Computed values

1. single gas-phase pair of neutral H and Br atoms, vs. E_cm, classical scattering on the repulsive part of V(r), lowest state found: scalar-relativistic r2SCAN (remark: not checked against measurements) elastic momentum-transfer cross section Q_m at 100 eV 0.920 Å², elastic momentum-transfer cross section Q_m at 300 eV 0.404 Å², elastic momentum-transfer cross section Q_m at 1000 eV 0.141 Å², elastic momentum-transfer cross section Q_m at 3000 eV 0.0450 Å²
2. single gas-phase pair of neutral Kr and Rh atoms, vs. E_cm, classical scattering on the repulsive part of V(r), lowest state found: scalar-relativistic CCSD(T) (remark: not checked against measurements; a point of its curve is missing; less sure, as one determinant describes the pair poorly) elastic momentum-transfer cross section Q_m at 100 eV 4.64 Å², elastic momentum-transfer cross section Q_m at 300 eV 3.00 Å², elastic momentum-transfer cross section Q_m at 1000 eV 1.67 Å²